DFT results

At the r2SCAN level, an O atom (bonded to 3 Ga; 3.90 Å from the defect) at interstitial H (charge +1; as a hydroxyl; nearest metals Ga at 2.4 Å, Zn at 2.4 Å, Ga at 2.7 Å, Ga at 2.7 Å and Zn at 2.9 Å) in amorphous ternary oxide containing gallium and zinc in a mole ratio of 1 to 1 (remark: not checked against measurements; a learned potential made the glass; includes a lasting rearrangement of the glass; without the cell's charged background, about 0.2 eV higher per unit of positive charge; with the core hole its sign may differ) shows an O 1s binding energy shift without final-state effects, relative to the O average in the defect-free film of 0.66 eV and an initial-state contribution to the O 1s binding energy shift, referenced to the same atom with no defect present of 0.75 eV.

At the r2SCAN level, an O atom (bonded to 1 In and 2 Ga; 3.57 Å from the defect) at an O vacancy (charge +2; the missing O was bonded to 1 In and 2 Ga; nearest metals Ga at 2.1 Å, In at 2.1 Å, Ga at 2.6 Å, Ga at 3.0 Å and In at 3.5 Å) in amorphous In-Ga-Zn-O (In:Ga:Zn = 1:4:1) (remark: not checked against measurements; a learned potential made the glass; without the cell's charged background, about 0.2 eV higher per unit of positive charge; with the core hole its sign may differ) shows an O 1s binding energy shift without final-state effects, relative to the O average in the defect-free film of -0.20 eV and an initial-state contribution to the O 1s binding energy shift, referenced to the same atom with no defect present of -0.15 eV.

According to r2SCAN, an O atom (bonded to 3 In and 1 Zn; 3.57 Å from the defect) at an O vacancy with one H 2.9 Å away (charge -1; as H on metal; the missing O was bonded to 1 In, 1 Ga and 2 Zn; the metals nearest to the vacant site are Ga at 1.7 Å, In at 1.9 Å, Zn at 2.2 Å, Zn at 2.3 Å and In at 3.6 Å) in amorphous In-Ga-Zn-O (In:Ga:Zn = 3:2:1) (remark: not checked against measurements; a learned potential made the glass; it may ionize in a larger cell; metals trap two of the electrons, and in HSE06 such forms are almost never as stable as charge +1; without the cell's charged background, about 0.2 eV higher per unit of positive charge; with the core hole its sign may differ) has an O 1s binding energy shift without final-state effects, relative to the O average in the defect-free film of 0.07 eV and an initial-state contribution to the O 1s binding energy shift, referenced to the same atom with no defect present of 0.04 eV.

According to r2SCAN, an O atom (bonded to 1 In and 2 Ga; 3.75 Å from the defect) at an O vacancy with one H 3.5 Å away (charge -1; as H on metal; the missing O was bonded to 3 In and 1 Ga; the metals nearest to the vacant site are In at 1.6 Å, In at 1.8 Å, In at 2.2 Å, Zn at 3.5 Å and Ga at 3.6 Å) in InGaZnO4 in the amorphous state (remark: not checked against measurements; a learned potential made the glass; metals trap two of the electrons, and in HSE06 such forms are almost never as stable as charge +1; without the cell's charged background, about 0.2 eV higher per unit of positive charge; with the core hole its sign may differ) has an O 1s binding energy shift without final-state effects, relative to the O average in the defect-free film of 0.05 eV and an initial-state contribution to the O 1s binding energy shift, referenced to the same atom with no defect present of -0.19 eV.

At the r2SCAN level, an O atom (of a hydroxyl; neighbours Zn at 2.05 Å (which has 5 O), In at 2.15 Å (5 O), In at 2.21 Å (5 O); H at 0.995 Å; 0.99 Å from the defect) at interstitial H (charge -1; as a hydroxyl; nearest metals In at 2.5 Å, In at 2.5 Å, Zn at 2.5 Å, In at 2.6 Å and In at 2.7 Å) in amorphous In-Ga-Zn-O (In:Ga:Zn = 5:1:3) (remark: not checked against measurements; a learned potential made the glass; it may ionize in a larger cell; metals trap two of the electrons, and in HSE06 such forms are almost never as stable as charge +1; includes a lasting rearrangement of the glass; without the cell's charged background, about 0.2 eV higher per unit of positive charge; with the core hole its sign may differ) shows an O 1s binding energy shift without final-state effects, relative to the O average in the defect-free film of 0.58 eV and an initial-state contribution to the O 1s binding energy shift, referenced to the same atom with no defect present of 0.95 eV.

According to r2SCAN, an O atom (bonded to 2 Ga and 1 Zn; 3.45 Å from the defect) at an O vacancy (charge +2; the missing O was bonded to 1 Ga and 2 Zn; nearest metals Ga at 1.9 Å, Zn at 2.6 Å, Zn at 3.0 Å, Ga at 3.0 Å and Zn at 3.6 Å) in amorphous ternary oxide containing gallium and zinc in a mole ratio of 1 to 2 (remark: not checked against measurements; a learned potential made the glass; without the cell's charged background, about 0.2 eV higher per unit of positive charge; with the core hole its sign may differ) has an O 1s binding energy shift without final-state effects, relative to the O average in the defect-free film of -0.15 eV and an initial-state contribution to the O 1s binding energy shift, referenced to the same atom with no defect present of -0.10 eV.

According to r2SCAN, an O atom (bonded to 3 Ga; 2.65 Å from the defect) at an O vacancy with one H 3.0 Å away (charge +1; as H on metal; the missing O was bonded to 2 In and 2 Ga; the metals nearest to the vacant site are In at 2.2 Å, Ga at 2.4 Å, Ga at 2.4 Å, In at 2.8 Å and Ga at 3.4 Å) in amorphous ternary oxide containing indium and gallium in a mole ratio of 1 to 1 (remark: not checked against measurements; a learned potential made the glass; without the cell's charged background, about 0.2 eV higher per unit of positive charge; with the core hole its sign may differ) has an O 1s binding energy shift without final-state effects, relative to the O average in the defect-free film of 0.10 eV and an initial-state contribution to the O 1s binding energy shift, referenced to the same atom with no defect present of -0.26 eV.

According to r2SCAN, an O atom (bonded to 1 In and 2 Ga; 2.38 Å from the defect) at interstitial H (charge -1; as H on metal; nearest metals Ga at 1.5 Å, Ga at 2.8 Å, Ga at 3.0 Å, Ga at 3.3 Å and In at 3.4 Å) in amorphous ternary oxide containing indium and gallium in a mole ratio of 1 to 2 (remark: not checked against measurements; a learned potential made the glass; usually not the lowest form at this charge; without the cell's charged background, about 0.2 eV higher per unit of positive charge; with the core hole its sign may differ) has an O 1s binding energy shift without final-state effects, relative to the O average in the defect-free film of -0.16 eV and an initial-state contribution to the O 1s binding energy shift, referenced to the same atom with no defect present of -0.17 eV.